{"formula": "FeAsO4", "sg": "I41md", "xc": "r2SCAN+rVV10", "net spin moment [μB/atom]": 0.00}
{"formula": "spinel BeP₂N₄", "xc": "r2SCAN meta-GGA", "net spin moment [μB/atom]": 0.00}
{"formula": "LiCoBe₄", "sg": "F4̄3m", "xc": "r2SCAN meta-GGA", "net spin moment [μB/atom]": 0.00}
{"formula": "MnS₂", "sg": "Fd3̄m", "xc": "r2SCAN+rVV10", "remark": "the magnetic order is undecided", "net spin moment [μB/atom]": 1.00}
{"formula": "Hf₂CoCuGa₂", "sg": "P3m1", "xc": "r2SCAN meta-GGA", "net spin moment [μB/atom]": 0.00}
{"formula": "KB₅O₇(OH)₂", "sg": "P2₁/c", "xc": "r2SCAN+rVV10", "net spin moment [μB/atom]": 0.00}
{"formula": "Cs2RbAgI4", "sg": "I-42m", "xc": "r2SCAN+rVV10", "net spin moment [μB/atom]": 0.00}
{"formula": "PdTiF6", "sg": "R-3", "xc": "r2SCAN+rVV10", "net spin moment [μB/atom]": 0.00}
{"formula": "ThNF", "sg": "P4/nmm", "xc": "r2SCAN meta-GGA", "net spin moment [μB/atom]": 0.00}
{"formula": "CuAuSe4", "sg": "P21/m", "xc": "r2SCAN meta-GGA", "net spin moment [μB/atom]": 0.00}
{"formula": "MnPdGa4", "sg": "P42/mmc", "xc": "r2SCAN meta-GGA", "net spin moment [μB/atom]": 0.00}
{"formula": "Cs₂NaAuBr₆", "sg": "I4/mmm", "xc": "HSEsol", "net spin moment [μB/atom]": 0.00}
{"formula": "Mg(BF₄)₂", "sg": "P3̄m1", "xc": "vdW-DF-cx", "net spin moment [μB/atom]": 0.00}
{"formula": "Tm₂In", "sg": "I4/mcm", "xc": "r2SCAN meta-GGA", "remark": "4f moments left out", "net spin moment [μB/atom]": 0.32}
{"formula": "Hg₃Ni₂Te₂Cl₆", "sg": "P3̄m1", "xc": "r2SCAN meta-GGA", "net spin moment [μB/atom]": 0.00}
{"formula": "BaBe₄O₅", "sg": "Fmm2", "xc": "r2SCAN meta-GGA", "net spin moment [μB/atom]": 0.00}
{"formula": "Be₇O₆F₂", "sg": "Cm", "xc": "r2SCAN meta-GGA", "net spin moment [μB/atom]": 0.00}
{"formula": "TlZnPS4", "sg": "I222", "xc": "r2SCAN+rVV10", "net spin moment [μB/atom]": 0.00}
{"formula": "NaNiPd₂O₄", "sg": "P4₂/mmc", "xc": "r2SCAN meta-GGA", "net spin moment [μB/atom]": 0.06}
{"formula": "K₂TlCl₃", "sg": "Cmmm", "xc": "PBE0", "net spin moment [μB/atom]": 0.00}
{"formula": "VPSe₃", "sg": "R3̄", "xc": "r2SCAN+rVV10", "net spin moment [μB/atom]": 0.00}
{"formula": "CdInBr3", "sg": "Cmcm", "xc": "r2SCAN+rVV10", "net spin moment [μB/atom]": 0.00}
{"formula": "La₂AlVO₆", "sg": "P2₁/c", "xc": "r2SCAN meta-GGA", "net spin moment [μB/atom]": 0.00}
{"formula": "LaOBr", "sg": "P4/nmm", "xc": "r2SCAN meta-GGA", "net spin moment [μB/atom]": 0.00}
{"formula": "Nb2InC MAX phase", "sg": "P63/mmc", "xc": "DFT-LDA", "net spin moment [μB/atom]": 0.00}
{"formula": "KCuP", "sg": "P63/mmc", "xc": "r2SCAN+rVV10", "net spin moment [μB/atom]": 0.00}
{"formula": "Hg₂SnF₆", "sg": "R3̄", "xc": "HSE06 hybrid DFT", "net spin moment [μB/atom]": 0.00}
{"formula": "Cs₂SnSe₃", "sg": "C2/m", "xc": "r2SCAN+rVV10", "net spin moment [μB/atom]": 0.00}
{"formula": "Ba₆EuTe₇", "sg": "R3̄", "xc": "DFT (PBE)", "net spin moment [μB/atom]": 0.50}
{"formula": "Ba₃Lu₄O₉", "sg": "R3", "xc": "r2SCAN meta-GGA", "net spin moment [μB/atom]": 0.00}
{"formula": "YNi₄Sn", "sg": "P6/mmm", "xc": "r2SCAN meta-GGA", "net spin moment [μB/atom]": 0.10}
{"formula": "AsO₂Cl₃", "sg": "Cc", "xc": "r2SCAN+D4", "net spin moment [μB/atom]": 0.00}